Computed values

A sheet of PbZnTe2 in P3m1 (1 layer) was studied in PBEsol (remark: doubtful), where its ionization energy equals 5.53 eV.

Within PBEsol, Pt$_5$SnSb in P4/mmm is found to have a density of states within about 0.4 eV of the Fermi level of 0.388 states/eV per atom.